Calculated properties

- a-InGaZnO₄ (low density, 5.24 g/cc), O atom (bonded to 2 In and 2 Zn at 2.02 to 2.15 Å), sample 5, generated by quenching, no defect introduced: r2SCAN (remark: such values missed their lab check; a learned potential made the glass) ¹⁷O quadrupole coupling constant (C_Q) 1.47 MHz, ηQ 0.09